First-principles data

When the H-Sb pair (H_i–Sb_Si) in silicon (charge state 0, C_3v symmetry) is calculated with HSE06 at r²SCAN's lattice, the bond length r(H–Si) at the defect centre (64-site cell, one-point Brillouin-zone sampling) is 1.564 Å.

When the reaction N-H* + HfCp(NMe2)3 → N-Hf(C5H5)(NMe2)2* + HNMe2 (HfCp(NMe2)3 = (cyclopentadienyl)tris(dimethylamido)hafnium) at a full inhibitor layer of pivalic acid (bound by tBuCOOH + NH2* → C5H9O2* + NH3; 3.4 per nm²), less one molecule per cell, on amorphous Si3N4 surface with 4.3 NH2 nm⁻² and 4.3 NH nm⁻² (lateral cell area 1.16 nm², under 10 Pa of gas) is calculated with transition-state theory on rev-vdW-DF2//r²SCAN+rVV10 (remark: not checked against measurements; from a constrained structure, not a true saddle; its edge-sharing tetrahedra may be unusually reactive; one patch of a glass that a learned potential made; the final products' energy is unknown; the slab has a lower form; with estimated vibrations), the base-10 logarithm of the per-site net rate in s⁻¹ at 150 °C, assuming no competing reactions is -44.4, the base-10 logarithm of the per-site net rate in s⁻¹ at 250 °C, assuming no competing reactions is -36.8 and the base-10 logarithm of the per-site net rate in s⁻¹ at 350 °C, assuming no competing reactions is -31.5.

When the aqueous oxidation of the Ge-Si bond of GeH(SiH3)F-SiH3 (a cluster model of SiGe) by peracetic acid (3 further explicit waters, etchant at 1 mol/L, multistep oxidation) is calculated with ωB97M-V/SMD//B3LYP-D4 (remark: this method missed its lab check; the change with temperature is unreliable; ωB97M-V's barriers for Ge and SiGe are far above those from measured etch rates), the Δ‡G at 80 °C (greatest increase from the reactants or any preceding local minimum) is 99.6 kJ/mol and the log10 of the Eyring rate constant per bond (s⁻¹) at 80 °C and 1 M etchant is -1.9.

We ran harmonic transition-state theory on RPBE//rev-vdW-DF2 on the reaction NH2* → NH* + H* on Ru(0001) precovered with 9.8 NH per nm² (1.02 nm² cell) (remark: the barrier may be too high, as the path starts above the reactants' lowest state) and found that its log10 of the reverse rate constant in s⁻¹ at 300 °C, per site at unit coverages is 4.4.

When wz-AlN:Be,Zr with 16.7% Be and 16.7% Zr as percentages of all cation sites (single-domain, fully relaxed Al32Be8Zr8N48 supercell, one special quasi-random structure) is calculated with r²SCAN+rVV10 (remark: not checked against measurements), the piezoelectric coefficient e33 is 2.34 C/m2, the piezoelectric coefficient e31 is -0.42 C/m2, the piezoelectric coefficient e15 is -0.15 C/m2 and the effective piezoelectric stress coefficient e31,f of a clamped film is -1.54 C/m2.

We ran RPBE on r²SCAN geometries on Ru migration by the vacancy mechanism in Ti2AlN in P63/mmc (on Al's site, paired with a vacancy of Al) (remark: not checked against measurements) and found that its solute–vacancy binding energy (positive = attractive) is -0.01 eV.

We ran DFT-r2SCAN on the (010) 180° domain wall in orthorhombic Pca21 HfO2 (with the tetragonal pattern reversed and the polar layers shifted by half a cell, at -3% biaxial strain across the polar axis) (remark: not checked against measurements) and found that its DW energy is 307.8 mJ/m², its barrier for rigid one-step wall motion, O staying in its cation tetrahedron is 425.5 mJ/m² and its polarization discontinuity across the wall, O retained in its cation tetrahedron is 124.2 μC/cm2.

When a Co atom occupying an Al lattice site (Co_Al) in vanadium aluminum carbide in P6_3/mmc, No. 194 is calculated with RPBE on r²SCAN geometries (remark: not checked against measurements), the E_sol(Co), μ_Co = E_bulk(Co), μ_Al = E_bulk(Al) is 0.99 eV.

When the N2 interstitial in amorphous In-Ga oxide with a cation ratio of In:Ga = 1:5 (site next to a void, relaxing at q = 0 to an N2 molecule with no N–metal bonds, Fermi level at the CBM, referenced to gas-phase N2) is calculated with DFT-HSE06 (remark: a learned potential made the glass; not checked against measurements; without dispersion; one site in one model), the formation energy at charge 0 is 1.94 eV.

When the gas-phase dissociation GaMeCl⁺ → GaCl + CH3⁺ is calculated with ωB97M-V//ωB97X-D3(BJ) (remark: not checked against measurements), the fragmentation energy at 0 K is 3.58 eV.

We ran ωB97M-V/SMD//B3LYP-D4 on Si–O bond cleavage in Si(OH)3-OTi(OH)3 (titanium silicate cluster model) by HF2⁻ in aqueous solution (with 3 extra explicit water molecules and 1 M etchant, via an associative route) (remark: this method missed its lab check; the change with temperature is unreliable; the metal has fewer neighbors than in many solids, so may react far more easily than its film; the metal may hold too few waters; forms with a further bridge, which can be much lower, were left out) and found that its Δ‡G at 80 °C (greatest increase from the reactants or any preceding local minimum) is 57.5 kJ/mol and its log10 of the Eyring rate constant per bond (s⁻¹) at 80 °C and 1 M etchant is 4.4.

We ran r²SCAN+rVV10 on the band of the O-H stretch of OH bonded to two La (mixed with the O-H stretch of OH bonded to three La; one mode per cell) on hydroxylated (0001) surface of hexagonal La2O3 with 10.0 OH groups per square nanometer (1.2 nm² supercell) (remark: not checked against measurements; one of several forms of this termination) and found that its surface-normal component of the infrared intensity per cell is 1.4 km/mol.

When the reaction Si (adatom) + Ga (top layer) → Si (top layer) + Ga (adatom) (incorporation of an adatom) on clean (110) surface of GaP (1.25 nm² surface cell) is calculated with RPBE//r²SCAN+rVV10 (remark: not checked against measurements), the incorporation energy (negative if favourable) is -1.12 eV.

When gaseous Mo(CO)5⁺ (cation of: pentacarbonylmolybdenum) is calculated with ωB97M-V//ωB97X-D3(BJ), the multiplicity of the electronic ground state is 2.

When C hopping between interstitial positions in alpha-quartz germanium dioxide (path: the lowest for long-range travel along one line, charge 0) is calculated with DFT-HSE06 (remark: not checked against measurements), the diffusion energy barrier is 2.83 eV.

When gaseous SiH2Cl2⁻ (doublet, anion of: dichlorosilane (DCS)) is calculated with ωB97X-D3(BJ), the Si–H distance (center to ligand) is 1.490 Å, the Si–Cl distance (center to ligand) is 2.298 Å, the Cl–Si–Cl interatomic angle is 165 degrees, the smallest chlorine–silicon–hydrogen angle is 94 degrees, the largest chlorine–silicon–hydrogen bond angle is 95 degrees and the H–Si–H interatomic angle is 109 degrees.

We ran RPBE-D3//r²SCAN+rVV10 on Mo(NMe2)4 adsorbed on hydroxylated monoclinic ZrO2(-111), with 4.5 bridging OH per nm² (coverage 0.75 per nm², intact) (remark: not checked against measurements; at best metastable, as a reacted form is lower in r2SCAN+rVV10; a bond of the surface opens) and found that its adsorption energy (negative if bound) is -1.35 eV.

When interstitial H at the coherent twin boundary on (111) in ZnTe in F-43m (a rotation twin, charge +1) is calculated with PBEsol on r²SCAN geometries (remark: not checked against measurements), the minimum segregation energy over sites in the planar fault, for the side of the polar fault on which the defect has the lower energy, negative if bound to the fault is -0.025 eV.

When gaseous C6H6 (name: benzene) is calculated with ωB97X-D3(BJ), the ZPE is 2.755 eV.

When an In atom (bonded to 5 O; 3.24 Å from the defect) at interstitial H (charge +1; as a hydroxyl; nearest metals In at 2.5 Å, Zn at 2.5 Å, Zn at 2.5 Å, Ga at 2.9 Å and In at 3.2 Å) in a-InGaZnO (In:Ga:Zn = 1:1:2) is calculated with HSE06 on r²SCAN geometries (remark: such values missed their lab check, which had only other elements; a learned potential made the glass), the C_Q (e²qQ/h) of ¹¹⁵In is -190 MHz.

When substitutional B on the Te site in freestanding 2H-MoTe2 monolayer is calculated with r²SCAN+rVV10 (remark: a lower bound, as the guest's own compounds aren't counted; not checked against measurements), the formation energy of the neutral defect (Mo-rich, B from α-B) is 2.15 eV and the formation energy of the neutral defect (Te-rich, B from α-B) is 2.48 eV.

We ran r²SCAN+rVV10 on non-polar orthorhombic (Pbcn) HfO2 with Mo on 12.5% of the cation sites and compensating vacancies on 6.25% of the cation sites (stress-free, one quasi-random Hf26Mo4O64 cell) and found that its unit-cell volume per cation site is 35.98 Å3.

When SiI3N(CH3)2* → SiI2N(CH3)2* + I* on C49 TiSi2(021) (Si-terminated, a < c < b setting) is calculated with harmonic transition-state theory on RPBE//rev-vdW-DF2 (remark: the reactant is unbound in this method, so this means little), the log₁₀ of the forward rate constant k_f (s⁻¹) at 200 °C is 12.0, the log₁₀ of the forward rate constant k_f (s⁻¹) at 300 °C is 12.2 and the log₁₀ of the forward rate constant k_f (s⁻¹) at 400 °C is 12.4.

We ran scalar-relativistic r²SCAN on an isolated Be⁰–Cl⁰ atom pair (lowest electronic state found, unrestricted calculation) and found that its net number of unpaired electrons at 0.7 Å is 1, its net number of unpaired electrons at 0.8 Å is 1, its net number of unpaired electrons at 0.9 Å is 1, its net number of unpaired electrons at 1 Å is 1, its net number of unpaired electrons at 1.1 Å is 1 and its net number of unpaired electrons at 1.2 Å is 1.